Simulation summary

Crystal  Symmetry  System  Functional  Result
β-TiBr3  -  under 3 GPa  rVV10  lowest optical phonon frequency at Γ (imaginary shown as negative) 77.62 cm⁻¹
HfSiO4  I41/amd, no. 141  -  SevenNet-l3i5 (machine-learned potential)  lowest optical phonon frequency at Γ (imaginary shown as negative) 137.9 cm⁻¹
CsCu2BiCl6  R-3  -  DFT (r2SCAN)  lowest optical phonon frequency at Γ (imaginary shown as negative) 22.99 cm⁻¹; relative permittivity ε_r (electronic contribution, averaged over directions) 3.292; directionally averaged long-wavelength refractive index 1.814; extraordinary minus ordinary refractive index -0.308
Au8OF6  R-3, no. 148  -  DFT (PBEsol)  lowest optical phonon frequency at Γ (imaginary shown as negative) -116.0 cm⁻¹
BaNa2S2  I4/mmm, no. 139  -  DFT (PBEsol)  lowest optical phonon frequency at Γ (imaginary shown as negative) 39.18 cm⁻¹; relative permittivity ε_r (electronic contribution, averaged over directions) 4.887; directionally averaged long-wavelength refractive index 2.211; extraordinary minus ordinary refractive index 0.025
AlIn3As2Sb2  Cmm2, no. 35  uniaxial [010] strain of -0.5%  DFT (r2SCAN)  lowest optical phonon frequency at Γ (imaginary shown as negative) 45.63 cm⁻¹
GaAgZr4  I422, no. 97  uniaxial [100] strain of -2.4%  MACE-MPA-0 (machine-learned potential)  lowest optical phonon frequency at Γ (imaginary shown as negative) 52.96 cm⁻¹
HgLi2Br4  I-42m, no. 121  -  DFT (r2SCAN)  lowest optical phonon frequency at Γ (imaginary shown as negative) 44.57 cm⁻¹; relative permittivity ε_r (electronic contribution, averaged over directions) 3.296; directionally averaged long-wavelength refractive index 1.815; extraordinary minus ordinary refractive index 0.020
CaSnN2  I-42d  -  hybrid DFT (HSE06)  lowest optical phonon frequency at Γ (imaginary shown as negative) 156.7 cm⁻¹
AgPd2W  P4/mmm, no. 123  +1.5% (001) biaxial strain, out-of-plane dimension fixed  MACE-MPA-0 (machine-learned potential)  lowest optical phonon frequency at Γ (imaginary shown as negative) 73.59 cm⁻¹
Pt2Ru4WTa  C2/m, no. 12  -  DFT (PBEsol)  lowest optical phonon frequency at Γ (imaginary shown as negative) 47.94 cm⁻¹; total EPC strength λ 0.401; conduction-electron mean free path at 300 K 6.969 nm
Ti4Ta4Se3S  I4mm  -  rVV10  lowest optical phonon frequency at Γ (imaginary shown as negative) 71.52 cm⁻¹